- amorphous phase of MgSiO$_3$, reaction Si-O + NH3 → Si-NH2 + H-O of one molecule with one Si-O bond, one bond chosen as representative, 1.63 Å long, coordination 4 O at the attacked Si and 2 Si at the leaving O, angle at that O 125°: r2SCAN on r2SCAN+rVV10 geometries (remark: barely checked against measurements; a learned potential made the glass; other bonds change too; probably about 0.2 eV too low, to judge by coupled cluster on molecules; the search is unsure in glasses with a metal; includes the molecule's move from another atom, where it may react more easily) activation barrier (from the molecule's lowest state beside the bond) 3.86 eV